| Compound | Space group | Method | Result |
|---|---|---|---|
| Sc2MgHf | P4/mmm | DFT (r2SCAN) | bulk elastic modulus 63 GPa |
| FrNpSe2 | P63/mmc, no. 194 | r²SCAN+rVV10 | number of electrons in occupied 6d states per Np atom 1.9; number of electrons in occupied 5f states per Np atom 4.2; neptunium 5f band centre (filled states only, valence band top at zero) -0.67 eV; number of electrons in occupied 4p states per Se atom 4.8; selenium 4p band centre (filled states only, valence band top at zero) -2.80 eV |